DFT results

compound	space group	functional	result
AgAlTeS	Cc	the study of doping limits (r²SCAN+rVV10, against HSE06's band edges)	n-type doping limit below the CBM 1.15 eV; lowest Fermi level attainable by p-type doping, referenced to the VBM 0.14 eV
MoO₆Sc₂	P4₂/mnm	the study of doping limits (r²SCAN, against HSE06's band edges)	n-type doping limit below the CBM 0.04 eV; lowest Fermi level attainable by p-type doping, referenced to the VBM 1.80 eV
ordered Cd₀.₈₇₅Zn₀.₁₂₅Te	F4̄3m	the study of doping limits (r²SCAN+rVV10, against HSE06's band edges)	n-type doping limit below the CBM -0.16 eV; lowest Fermi level attainable by p-type doping, referenced to the VBM -0.25 eV
BeCdSn2P4	I-4	the study of doping limits (r²SCAN, against HSE06's band edges)	n-type doping limit below the CBM 0.15 eV; lowest Fermi level attainable by p-type doping, referenced to the VBM 0.21 eV; doping limit (lesser of n-type and p-type) 0.15 eV